First-principles data

Crystal	Symmetry	Method	Polycrystalline shear modulus in the Voigt-Reuss-Hill approximation [GPa]	Hill-averaged Young's modulus [GPa]	Voigt-Reuss-Hill Poisson ratio ν_VRH	Longitudinal sound velocity vl (polycrystalline) [km/s]	Transverse acoustic velocity vT in polycrystalline form [km/s]	θD from elastic constants [K]
Cu₂HfS₄Tl₂	C2/m, no. 12	PET-MAD-S 1.6 (machine-learned potential)	20.68	53.53	0.294	3.107	1.678	201.6